Crystal; Space group; System; Functional; Remark; ⁷⁵As NQCC [MHz]; N↑ − N↓ in the atom's Voronoi cell [electrons]
zinc-blende GaAs; F-43m; Te on As's site next to a vacancy of Ga, charge 0, spin 1, about C3v symmetry, nucleus: As with 4 Ga at 2.45 to 2.48 Å, 4.12 Å from the atom with the most spin, mean of 6 alike; r²SCAN on HSE06 geometries; "the ground state is unsure; probably depends on the cell's size"; 13.4; 0.044